gas-phase reaction Ta(O)Me3 → Ta(O)Me2 + Me / PBE0-D3(BJ) / Ta-C bond length to the leaving ligand in the reactant: 2.144 Å / sum of Wiberg-Mayer bond orders to the leaving ligand: 0.89 / relaxed force constant of the bond that breaks: 227 N/m / net Bader charge on the leaving group in the reactant: -0.49 e / De to unrelaxed fragments: 387 kJ mol⁻¹